First-principles data

At the r²SCAN level, Sc$_{3}$AlO$_{6}$ in R$\bar{3}$, #148 (remark: without LO-TO splitting) shows a highest-frequency Γ mode without LO–TO splitting of 709 cm^-1.
At the HSE level, Mo$_{4}$Ru$_{3}$Al in P4/mmm, #123 shows a calculated bandgap of 0.00 eV.
At the GGA-PBEsol level, Mg$_{4}$Zn$_{3}$O$_{7}$ in I4/mmm, #139 shows a mean atomic volume of 9.5 Å^3/atom.
At the GGA-PBEsol level, Cs$_{2}$TeCl$_{2}$Br$_{4}$ in I4/mmm, #139 (lattice fixed to that of Rb$_{2}$TeCl$_{2}$Br$_{4}$) shows a lowest zone-center optical phonon frequency (negative if imaginary) of 23.92 cm^-1.
According to HSE, Ca$_{2}$PtO$_{4}$ in Imma, #74 has a calculated bandgap of 2.72 eV.
According to DFT-LDA, HfPSe in Immm, #71 has a density of states within about 0.2 eV of the Fermi energy of 0.140 states/eV per atom.
According to DFT-LDA, VHfMoC$_{3}$ in P$\bar{3}$m1, #164 has a density of states within about 0.4 eV of the Fermi energy of 0.441 states/eV per atom.
According to r²SCAN+D3(BJ), Pt$_{3}$S$_{4}$TeSe in Cm, #8 has a mean atomic volume of 20.7 Å^3/atom.
At the r²SCAN level, Ni$_{2}$Te in P6$_{3}$/mmc, #194 (remark: without LO-TO splitting) shows a highest-frequency Γ mode without LO–TO splitting of 227 cm^-1.
At the PET-OMat-S (machine-learned potential) level, In$_{4}$NAs$_{3}$ in R3m, #160 (-1.6% (0001) biaxial strain) shows a mean atomic volume of 25.5 Å^3/atom.
According to PET-MAD-S 1.6 (machine-learned potential), ScAlN2 in P-4m2 (at 8 GPa) has an average κ$_{L}$ at 300 K of 95.04 W/mK, a κ$_{lat}$ ⊥ c at 300 K of 109.3 W/mK, a c-axis component of the lattice thermal conductivity tensor at 300 K of 66.53 W/mK and an isotopically pure lattice thermal conductivity κ$_{pure}$ at 300 K, averaged over x, y and z of 95.11 W/mK.
According to GGA-PBEsol, Sc$_{4}$In$_{3}$GaO$_{12}$ in P$\bar{1}$, #2 has an arithmetic mean of the Voigt and Reuss shear moduli of 60.58 GPa, a Young's modulus E in the Hill approximation of 161.9 GPa, a Poisson's ratio (Hill) of 0.337, a v$_{L}$ (polycrystal) of 6.554 km/s and a shear sound speed (polycrystalline) of 3.253 km/s.